Compound, Case, Theory, Remark, Result
"In-Ga-Zn oxide (amorphous, 5:1:6 metal atomic ratio)", "O atom (bonded to 3 In and 1 Zn; 2.58 Å from the defect) at an O vacancy with one H 2.5 Å away (charge -1; as H on metal; the missing O was bonded to 3 In; the metals nearest to the vacant site are In at 1.9 Å, In at 2.2 Å, In at 2.4 Å, In at 2.5 Å and Ga at 3.6 Å)", r2SCAN, "such values missed their lab check; a learned potential made the glass; it may ionize in a larger cell; metals trap two of the electrons, and in HSE06 such forms are almost never as stable as charge +1; includes a lasting rearrangement of the glass", ¹⁷O quadrupolar coupling constant C_Q 2.23 MHz; asymmetry parameter η of the electric field gradient tensor 0.88
"In-Ga-Zn oxide (amorphous, 2:1:3 metal atomic ratio)", "O atom (bonded to 2 In and 1 Ga; 2.81 Å from the defect) at an O vacancy holding one H (charge +1; as H on metal; the missing O was bonded to 2 In and 2 Zn; nearest metals Zn at 2.0 Å, In at 2.3 Å, In at 2.3 Å, Zn at 3.0 Å and Zn at 3.1 Å)", HSE06 on r2SCAN geometries, such values missed their lab check; a learned potential made the glass, ¹⁷O quadrupolar coupling constant C_Q 3.99 MHz
reduced-density amorphous InGaZnO4 (ρ = 5.24 g cm⁻³), "O atom (bonded to 2 In and 1 Ga; 3.10 Å from the defect) at an O vacancy with one H 2.4 Å away (charge -1; as H on metal; the missing O was bonded to 1 Ga and 2 Zn; the metals nearest to the vacant site are Zn at 1.5 Å, Ga at 1.6 Å, Zn at 1.6 Å, Zn at 3.5 Å and Ga at 3.6 Å)", r2SCAN, "such values missed their lab check; a learned potential made the glass; metals trap two of the electrons, and in HSE06 such forms are almost never as stable as charge +1", ¹⁷O quadrupolar coupling constant C_Q 4.70 MHz; asymmetry parameter η of the electric field gradient tensor 0.36
amorphous Ga-Zn oxide (Ga:Zn = 1:2), "O atom (bonded to 4 Zn at 1.96 to 2.00 Å), defect-free, quenched sample 4", LAK on r2SCAN geometries, such values missed their lab check; a learned potential made the glass, ¹⁷O quadrupolar coupling constant C_Q 2.14 MHz